InGaZnO₄ quenched into the amorphous state at 3 K ps⁻¹, Ga atom (bonded to 4 O at 1.80 to 1.92 Å), defect-free quenched configuration #7 by LAK on r²SCAN geometries (remark: such values missed their lab check; a learned potential made the glass) → nuclear quadrupole coupling constant C_Q of ⁷¹Ga 20.4 MHz